According to PBEsol on rescaled r2SCAN geometries, P at a vacancy trap on the N sublattice of Ti₂N [P4₂/mnm] (remark: not checked against measurements; the lowest interstitial has a host atom off its site, which may take a high barrier to reach; in the undisturbed crystal it would dissolve less, bind to vacancies more strongly and perhaps move faster) has a base-10 logarithm of the number of vacancies per host atom needed to bind half of the phosphorus atoms at 100 °C of -26.9, a base-10 logarithm of the number of vacancies per host atom needed to bind half of the phosphorus atoms at 400 °C of -14.7 and a base-10 logarithm of the number of vacancies per host atom needed to bind half of the phosphorus atoms at 800 °C of -9.1.
At the RPBE on rescaled r2SCAN geometries level, P at a vacancy trap site in W [Pm-3n] (the lowest of the inequivalent W sites) (remark: not checked against measurements) shows a base-10 logarithm of the number of vacancies per host atom needed to bind half of the phosphorus atoms at 100 °C of -85.9, a base-10 logarithm of the number of vacancies per host atom needed to bind half of the phosphorus atoms at 400 °C of -48.0 and a base-10 logarithm of the number of vacancies per host atom needed to bind half of the phosphorus atoms at 800 °C of -30.5.
At the PBEsol on rescaled r2SCAN geometries level, P at a vacancy trap on the V sublattice of VSi₂ [P6₂22] (remark: not checked against measurements) shows a base-10 logarithm of the number of vacancies per host atom needed to bind half of the phosphorus atoms at 100 °C of -45.7, a base-10 logarithm of the number of vacancies per host atom needed to bind half of the phosphorus atoms at 400 °C of -25.8 and a base-10 logarithm of the number of vacancies per host atom needed to bind half of the phosphorus atoms at 800 °C of -16.6.
According to r2SCAN+rVV10 on rescaled r2SCAN geometries, P trapped at a vacancy of Ta in TaC [Fm-3m] (remark: not checked against measurements; the small cell strains the interstitial, raising its energy) has a base-10 logarithm of the number of vacancies per host atom needed to bind half of the phosphorus atoms at 100 °C of -82.5, a base-10 logarithm of the number of vacancies per host atom needed to bind half of the phosphorus atoms at 400 °C of -45.8 and a base-10 logarithm of the number of vacancies per host atom needed to bind half of the phosphorus atoms at 800 °C of -28.8.